Computed values

[r²SCAN+rVV10] t-phase Hf0.25Zr0.75O2 (P42/nmc) with 12.5% Al (cation-site basis) and 3.12% compensating O vacancies (O-site basis), 0 GPa, Zr21Hf7Al4O62 quasirandom supercell, single configuration (remark: the tetragonal cell is distorted, and is tetragonal only on average): effective coordination number (ECN) of O = 3.1, mean bond length around O = 2.085 angstrom
[r²SCAN+rVV10] non-polar orthorhombic (Pbcn) Hf0.5Zr0.5O2 with Sn on 6.25% of the cation sites, clamped to the polar phase's (111) plane at +2% biaxial strain, in its own lowest orientation, one quasi-random Hf15Zr15Sn2O64 cell: effective coordination number (ECN) of O = 2.9, mean bond length around O = 2.095 angstrom